First-principles data

HSE06 run on wurtzite beryllium monoxide [No. 186], iridium replacing beryllium (Ir_Be) finished: distance from the Ir atom to its nearest neighbour, O (charge +3) = 1.81 Å, displacement of the Ir atom from the lattice site (charge +3) = 0.28 Å, distance from the Ir atom to its nearest neighbour, O (charge +2) = 1.89 Å, displacement of the Ir atom from the lattice site (charge +2) = 0.30 Å, distance from the Ir atom to its nearest neighbour, O (charge +1) = 1.97 Å, displacement of the Ir atom from the lattice site (charge +1) = 0.26 Å
r2SCAN run on normal spinel magnesium aluminium oxide, iridium replacing aluminum (Ir_Al) (remark: this charge state isn't settled) finished: distance from the Ir atom to its nearest neighbour, O (charge +2) = 1.96 Å, displacement of the Ir atom from the lattice site (charge +2) = 0.00 Å, distance from the Ir atom to its nearest neighbour, O (charge +1) = 2.00 Å, displacement of the Ir atom from the lattice site (charge +1) = 0.01 Å, distance from the Ir atom to its nearest neighbour, O (charge 0) = 2.07 Å, displacement of the Ir atom from the lattice site (charge 0) = 0.01 Å